Computed values

Task: estimate the PBEsol result for the band of the Si-O stretch of OH bonded to Hf and Si (one mode per cell) at the reacting site before the step O-HfCl3* + H → O-HfCl2* + HCl (earlier: HfCl4 binds at O-H and loses Cl as HCl) on hydroxylated (101) face of α-cristobalite SiO2 with 4.9 OH nm⁻² present as single silanols (computational cell 1.6 nm² in area).
Answer: average length of the stretching bonds 1.685 Å

Task: estimate the rev-vdW-DF2 result for the band of the C-C stretch of CH bonded to two C and Hf (the lower in wavenumber of 2 such; one mode per cell) at the reacting site after the step N-H* + HfCp(NMe2)3 → N-Hf(C5H5)(NMe2)2* + HNMe2 on β-Si3N4(0001) with 6.0 NH2 and 6.0 NH per nm² (1.5 nm² cell) (remark: the product may have lower forms).
Answer: average length of the stretching bonds 1.420 Å

Task: estimate the rev-vdW-DF2 result for the band of the O-H stretch of hydrogen-bonded OH bonded to two Hf (one mode per cell) at the reacting site before the step O-H* + GaEt3 → O-GaEt2* + C2H6 on HfO2(-111) (monoclinic, hydroxylated, terminal OH 2.3/nm², bridging OH 2.3/nm²) (computational cell 1.3 nm² in area).
Answer: average length of the stretching bonds 1.012 Å